According to hybrid DFT (HSE06), As incorporated on the Se sublattice (As_Se) in AgInP2Se6 (P-31c, No. 163) has a transition level above valence band (+1/0) of 0.11 eV, a transition level below conduction band (+1/0) of 1.33 eV, a transition level above valence band (0/-1) of 0.86 eV and a transition level below conduction band (0/-1) of 0.59 eV.
At the hybrid DFT (HSE06) level, S on F's site in LiSbF6 (R-3) (remark: further charges may be stable) shows a transition level above valence band (0/-1) of 5.90 eV and a transition level below conduction band (0/-1) of 1.86 eV.
At the r²SCAN with HSE06 band edges level, Cu incorporated on the Mg sublattice (Cu_Mg) in Li2MgBr4 (Cmmm, No. 65) shows a transition level above valence band (+1/0) of 0.98 eV, a transition level below conduction band (+1/0) of 4.82 eV, a transition level above valence band (0/-1) of 2.52 eV, a transition level below conduction band (0/-1) of 3.28 eV, a transition level above valence band (-1/-3) of 5.57 eV and a transition level below conduction band (-1/-3) of 0.23 eV.
At the r²SCAN with HSE06 band edges level, N incorporated on the Ge sublattice (N_Ge) in half-Heusler TiPtGe (F-43m, No. 216) shows a transition level above valence band (+1/0) of 0.32 eV, a transition level below conduction band (+1/0) of 1.31 eV, a transition level above valence band (0/-1) of 0.63 eV, a transition level below conduction band (0/-1) of 1.00 eV, a transition level above valence band (-1/-2) of 0.75 eV and a transition level below conduction band (-1/-2) of 0.88 eV.
According to PBE0, a vacancy of Al next to interstitial H in α-Al2O3 (R-3c) has a transition level above valence band (0/-1) of 1.74 eV and a transition level above valence band (-1/-2) of 2.15 eV.
According to r²SCAN with HSE06 band edges, Sr vacancy in Sr2Bi2O2S3 (C2/m) has a transition level above valence band (+4/-2) of 0.66 eV and a transition level below conduction band (+4/-2) of 1.41 eV.
According to DFT (r2SCAN), the Sr–vacancy complex (Sr_Hf–V_O) in baddeleyite-type hafnium(IV) oxide has a transition level above valence band (0/-1) of 3.55 eV and a transition level above valence band (-1/-2) of 4.19 eV.
According to r²SCAN with HSE06 band edges, Bi vacancy in Bi12SiO20 (I23) has a transition level above valence band (+2/+1) of 0.57 eV, a transition level below conduction band (+2/+1) of 3.04 eV, a transition level above valence band (+1/-3) of 1.14 eV and a transition level below conduction band (+1/-3) of 2.47 eV.
According to hybrid DFT (HSE06), Ga on Ag's site in Ag2GaAlS4 (I-4) (site 2a at 0 0 0) (remark: further charges may be stable) has a transition level above valence band (+2/+1) of 1.50 eV, a transition level below conduction band (+2/+1) of 1.21 eV, a transition level above valence band (+1/0) of 1.51 eV and a transition level below conduction band (+1/0) of 1.20 eV.
At the r²SCAN with HSE06 band edges level, antisite C on the Al sublattice (C_Al) in T2-MgAl2C2 shows a transition level above valence band (+1/0) of 1.68 eV and a transition level below conduction band (+1/0) of 0.82 eV.
At the hybrid DFT (HSE06) level, Cr incorporated on the In sublattice (Cr_In) in LaInS3 (Pnma, No. 62) shows a transition level above valence band (+2/0) of 0.68 eV, a transition level below conduction band (+2/0) of 1.11 eV, a transition level above valence band (0/-1) of 1.59 eV and a transition level below conduction band (0/-1) of 0.20 eV.
At the hybrid DFT (HSE06) level, N on Se's site in AgIn2PSe2 (I-4m2) (remark: further charges may be stable) shows a transition level above valence band (0/-1) of 0.39 eV and a transition level below conduction band (0/-1) of 0.46 eV.
According to DD-RSH-CAM, interstitial Cr in tetragonal BaTiO3 (P4mm) (remark: By its imaginary polar vibration the perfect crystal would distort at 0 K, and these numbers are for the undistorted form) has a transition level above valence band (+4/+3) of 0.33 eV, a transition level below conduction band (+4/+3) of 4.01 eV, a transition level above valence band (+3/+2) of 1.91 eV and a transition level below conduction band (+3/+2) of 2.43 eV.
At the DFT (r2SCAN) level, the Hf–Na complex (Hf_Si–Na_i) in α-quartz silicon(IV) oxide (P3_221, No. 154) (remark: the host may rearrange around Hf_Si–Na_i(-1)) shows a transition level above valence band (+1/-1) of 5.45 eV.
According to DFT (r2SCAN), the Ag–Cl complex (Ag_Zn–Cl_S) in zinc-blende ZnS (F-43m, No. 216) has a transition level above valence band (+1/0) of 0.04 eV.
According to r²SCAN with HSE06 band edges, the Ge vacancy (V_Ge) in Sr3GeO5 (P4/ncc, No. 130) has a transition level above valence band (+2/+1) of 0.60 eV, a transition level below conduction band (+2/+1) of 4.03 eV, a transition level above valence band (+1/0) of 0.85 eV, a transition level below conduction band (+1/0) of 3.77 eV, a transition level above valence band (0/-1) of 1.90 eV and a transition level below conduction band (0/-1) of 2.72 eV.